Task: estimate the HSE06 ΔSCF on r2SCAN+rVV10 geometries result for a Hf atom (in Cl3Hf; bonded to 3 Cl, and to 2 O of the surface) of reacted HfCl4 (split into Cl3Hf (on Hf and O) and Cl (on Hf)) on bare amorphous HfO2 (coverage 0.84 per nm²) (remark: its lab check passed, but had no case like this; one small patch, and a learned potential made the glass; its calibration, in a metal, may not carry over; other products may be lower; less sure for a transition metal in a compound).
Answer: Hf 4f7/2 core-level binding energy (CLBE, from the surface's pre-adsorption vacuum level, aligned to one measured peak) 22.35 eV